Relaxed structures from a DFT study of the aqueous cleavage of the Si-N bond of Si(OPO(OH)2)(OH)2-NHSiH3 (a cluster model of nitride in phosphoric acid) by water (helped by H3PO4); 3 further explicit waters

They can include metastable forms and fragments. Learned potentials proposed many of the starting structures.

An intermediate (19 H, 1 N, 14 O, 2 P and 2 Si atoms, singlet), relaxed in B3LYP-D4 in a continuum of water:
38
pbc="F F F"
O -0.335 -3.898 -0.7
P -0.313 -2.476 -1.091
O 0.118 -2.264 -2.58
O -1.738 -1.822 -0.886
O 0.683 -1.589 -0.266
Si 0.979 -0.995 1.278
O -0.299 -0.302 2.097
O 2.433 -1.326 2.012
N 0.473 -2.805 2.035
Si 1.641 -4.155 1.719
O -1.713 1.714 0.899
O 0.752 1.808 -1.439
P -0.407 1.296 -2.364
O -0.877 2.544 -3.174
O -1.571 0.816 -1.419
O -0.016 0.203 -3.302
O -1.777 4.53 -1.814
O 1.476 0.523 0.6
O -0.151 3.896 0.289
H 0.091 -1.293 -2.898
H -1.776 -0.85 -1.099
H -0.866 -0.841 2.667
H 3.14 -0.689 1.828
H 0.4 -2.688 3.054
H 0.87 -5.413 1.637
H 2.389 -3.899 0.479
H 2.542 -4.198 2.889
H -0.469 -3.081 1.735
H -1.166 2.533 0.893
H 0.428 3.347 -0.277
H -1.257 3.331 -2.635
H -1.638 1.24 -0.443
H -2.707 4.403 -1.567
H -1.267 4.449 -0.971
H 1.662 1.22 1.247
H 1.03 1.208 -0.635
H -1.195 1.044 1.408
H 0.434 4.481 0.796
